* ScRh₆SiAs₃ [P6̄m2, No. 187]: DFT (r2SCAN) reflectivity (450 nm) 50 %, reflectivity (550 nm) 50 %, reflectivity (633 nm) 51 %, reflectivity (650 nm) 51 %
* Tb₂Pd₂Sn [P4/mbm, No. 127]: DFT (r2SCAN) reflectivity (450 nm) 46 %, reflectivity (550 nm) 47 %, reflectivity (633 nm) 50 %, reflectivity (650 nm) 50 %
* La2MgIr5B2 [P4/mbm]: DFT (r2SCAN) reflectivity (450 nm) 46 %, reflectivity (550 nm) 51 %, reflectivity (633 nm) 51 %, reflectivity (650 nm) 51 %
* Mg₂TiPd₃ [Cmmm, No. 65]: DFT (r2SCAN) reflectivity (450 nm) 46 %, reflectivity (550 nm) 56 %, reflectivity (633 nm) 55 %, reflectivity (650 nm) 55 %
* ordered Hf₀.₅Zr₀.₅Pd [Pmc2₁, No. 26]: DFT (r2SCAN) reflectivity (450 nm) 44 %, reflectivity (550 nm) 51 %, reflectivity (633 nm) 55 %, reflectivity (650 nm) 55 %
* Hf₂In₃ [Fdd2, No. 43]: DFT (r2SCAN) reflectivity (450 nm) 52 %, reflectivity (550 nm) 53 %, reflectivity (633 nm) 56 %, reflectivity (650 nm) 56 %
* Sr₄Pt₂Cu [R3̄m, No. 166]: DFT (r2SCAN) reflectivity (450 nm) 45 %, reflectivity (550 nm) 49 %, reflectivity (633 nm) 40 %, reflectivity (650 nm) 39 %
* SrCa2Ga6 [P6/mmm]: DFT (r2SCAN) reflectivity (450 nm) 32 %, reflectivity (550 nm) 51 %, reflectivity (633 nm) 54 %, reflectivity (650 nm) 53 %
* titanium (Ti) [P6₃/mmc, No. 194]: DFT (r2SCAN) reflectivity (450 nm) 54 %, reflectivity (550 nm) 53 %, reflectivity (633 nm) 55 %, reflectivity (650 nm) 56 %
* Y₃ScTe₄ [Cmmm, No. 65]: r2SCAN+rVV10 reflectivity (450 nm) 13 %, reflectivity (550 nm) 20 %, reflectivity (633 nm) 44 %, reflectivity (650 nm) 48 %
* IrTeSe₄ [C2/m, No. 12]: r2SCAN+rVV10 reflectivity (450 nm) 51 %, reflectivity (550 nm) 53 %, reflectivity (633 nm) 53 %, reflectivity (650 nm) 53 %
* Ca₂ScPd₅Zn₂ [P4/mbm, No. 127]: DFT (r2SCAN) reflectivity (450 nm) 49 %, reflectivity (550 nm) 55 %, reflectivity (633 nm) 56 %, reflectivity (650 nm) 59 %
* Nb₅Cr₄Ru [P4/mmm, No. 123]: DFT (r2SCAN) reflectivity (450 nm) 59 %, reflectivity (550 nm) 60 %, reflectivity (633 nm) 58 %, reflectivity (650 nm) 58 %
* MgPd₅Au₆ [Cmmm, No. 65]: DFT (r2SCAN) reflectivity (450 nm) 51 %, reflectivity (550 nm) 55 %, reflectivity (633 nm) 60 %, reflectivity (650 nm) 61 %
* VMnNi₂ [P4/mmm, No. 123]: DFT (r2SCAN) reflectivity (450 nm) 60 %, reflectivity (550 nm) 65 %, reflectivity (633 nm) 64 %, reflectivity (650 nm) 64 %
* NbIrSi [P2₁/m, No. 11]: DFT (r2SCAN) reflectivity (450 nm) 52 %, reflectivity (550 nm) 55 %, reflectivity (633 nm) 56 %, reflectivity (650 nm) 56 %
* Pa₃Pd₂Si₄ [C2/m, No. 12]: DFT (r2SCAN) reflectivity (450 nm) 47 %, reflectivity (550 nm) 52 %, reflectivity (633 nm) 53 %, reflectivity (650 nm) 53 %
* GdRh₂B₂C [I4/mmm, No. 139]: DFT (r2SCAN) reflectivity (450 nm) 52 %, reflectivity (550 nm) 50 %, reflectivity (633 nm) 50 %, reflectivity (650 nm) 50 %
* Mg₃Ag₅In [P6₃/mcm, No. 193]: DFT (r2SCAN) reflectivity (450 nm) 75 %, reflectivity (550 nm) 75 %, reflectivity (633 nm) 75 %, reflectivity (650 nm) 76 %
* Sr₂Pt₃AgAs₄ [P4̄m2, No. 115]: DFT (r2SCAN) reflectivity (450 nm) 32 %, reflectivity (550 nm) 41 %, reflectivity (633 nm) 57 %, reflectivity (650 nm) 59 %
* Ni₉Sn₂Sb [P4/mmm, No. 123]: DFT (r2SCAN) reflectivity (450 nm) 48 %, reflectivity (550 nm) 62 %, reflectivity (633 nm) 68 %, reflectivity (650 nm) 69 %
* Ca₂LaSiN [P4/mmm, No. 123]: DFT (r2SCAN) reflectivity (450 nm) 38 %, reflectivity (550 nm) 36 %, reflectivity (633 nm) 35 %, reflectivity (650 nm) 35 %
* SrLa2YS4 [P2/m]: DFT (r2SCAN) reflectivity (450 nm) 10 %, reflectivity (550 nm) 24 %, reflectivity (633 nm) 40 %, reflectivity (650 nm) 46 %
* h-TiAl₂: DFT (r2SCAN) reflectivity (450 nm) 48 %, reflectivity (550 nm) 56 %, reflectivity (633 nm) 57 %, reflectivity (650 nm) 57 %